Compound	Symmetry	System	Method	Remark	Result
Ba3P2S8 (barium orthothiophosphate)	P-3m1, #164	hole-type charge carriers	HSE06 + SOC	-	thermopower at 300 K for a doping level of 1e+18 cm⁻³ 518 μV/K; thermopower at 300 K for a doping level of 1e+19 cm⁻³ 319 μV/K; thermopower at 300 K for a doping level of 1e+20 cm⁻³ 125 μV/K; thermopower at 300 K for a doping level of 1e+21 cm⁻³ 61 μV/K
ZrTi2Ni2Pd2As4	Pm, #6	n-type carriers	r2SCAN + SOC	The undoped crystal's own electrons and holes change the coefficient by 10 μV/K or more up to 10²¹ per cm³ at 300 K, up to 10²¹ at 600 K and up to 10²¹ at 900 K, and the second set's often at heavier doping and lower temperature too. Those values, of which some even have their sign reversed, hang on the overlap, and on giving electrons and holes the same relaxation time. r2SCAN can close a real gap. HSE06 gives these bands no gap	thermopower at 900 K for a doping level of 1e+18 cm⁻³ 3 μV/K; thermopower at 900 K for a doping level of 1e+19 cm⁻³ 2 μV/K; thermopower at 900 K for a doping level of 1e+20 cm⁻³ -1 μV/K; thermopower at 900 K for a doping level of 1e+21 cm⁻³ -31 μV/K
Cu3POSe3	Cm	-	r²SCAN	-	powder SHG coefficient 75.4 pm/V; largest nonlinear optical coefficient d with fundamental and second harmonic polarised in the same direction 148 pm/V; Miller coefficient 0.147 pm/V
Rb2KHgF6	P-1, #2	-	r²SCAN	-	μ_Hg 0.35 μB
melilite-type Y2Be2SiO7	-	-	r²SCAN	-	highest polar LO phonon frequency 1101 cm^-1
Na2AgAs	Cmcm, #63	-	r²SCAN	-	phonon contribution to the Helmholtz free energy (T = 50 K) 23 meV atom⁻¹; phonon contribution to the Helmholtz free energy (T = 100 K) 17 meV atom⁻¹; phonon contribution to the Helmholtz free energy (T = 200 K) -8 meV atom⁻¹; phonon contribution to the Helmholtz free energy (T = 298 K) -44 meV atom⁻¹; phonon contribution to the Helmholtz free energy (T = 600 K) -199 meV atom⁻¹; phonon contribution to the Helmholtz free energy (T = 1000 K) -464 meV atom⁻¹
Gd4Hf3O12	P-1, #2	for T = 300 K	r²SCAN	-	median mean free path of heat carriers 73 nm; median group velocity of heat-carrying phonons 2.8 km s⁻¹; median lifetime of the phonons responsible for heat conduction 19 ps
MnSnO4	Cmmm, #65	for T = 600 K	r2SCAN+U	-	cubic force at classical thermal amplitudes (% of harmonic) 19; % of heat-carrying phonon scattering from 4ph processes 9; tunnelling contribution as a percentage of thermal conductivity 3
chalcopyrite CdSnSb2	-	for T = 600 K	r2SCAN+rVV10	-	median mean free path of heat carriers 75 nm; median group velocity of heat-carrying phonons 1.8 km s⁻¹; median lifetime of the phonons responsible for heat conduction 41 ps
MnCrVSe4	Cm, #8	for T = 300 K	r²SCAN	-	cubic force at classical thermal amplitudes (% of harmonic) 19; % of heat-carrying phonon scattering from 4ph processes 5; tunnelling contribution as a percentage of thermal conductivity 4
Mn3WO6	R-3	-	r2SCAN+U	-	coefficient of thermal expansion (CTE) in the a direction at 300 K 9.0 ppm/K; axial thermal expansivity (1/b)(db/dT) at 300 K 9.0 ppm/K; axial thermal expansivity αc at 300 K 16.5 ppm/K
Ba2LuNbO6	Fm-3m	-	r²SCAN	has imaginary modes	lowest phonon frequency ω_min (imaginary shown as negative) -27 cm^-1; high-frequency edge of the phonon DOS 805 cm^-1
SrV2O6 (strontium metavanadate)	C2/c, #15	hole-type charge carriers	r2SCAN + SOC	The holes are so heavy that they may hop rather than move in bands, which the calculation assumes	thermopower at 600 K for a doping level of 1e+18 cm⁻³ 866 μV/K; thermopower at 600 K for a doping level of 1e+19 cm⁻³ 668 μV/K; thermopower at 600 K for a doping level of 1e+20 cm⁻³ 470 μV/K; thermopower at 600 K for a doping level of 1e+21 cm⁻³ 272 μV/K
CuNi2(PO4)2	P21/c, #14	for T = 600 K	r2SCAN+U	-	lattice thermal conductivity along the a axis 4.5 W/m-K; lattice thermal conductivity along the b axis 4.5 W/m-K; c-axis lattice thermal conductivity 4.5 W/m-K
Ag3VS4	Pmn21, #31	n-type carriers	HSE06 + SOC	-	thermopower at 600 K for a doping level of 1e+18 cm⁻³ -760 μV/K; thermopower at 600 K for a doping level of 1e+19 cm⁻³ -561 μV/K; thermopower at 600 K for a doping level of 1e+20 cm⁻³ -363 μV/K; thermopower at 600 K for a doping level of 1e+21 cm⁻³ -165 μV/K
YCuW2O8	P2/c, #13	-	r²SCAN	-	E_form -2.5 eV per atom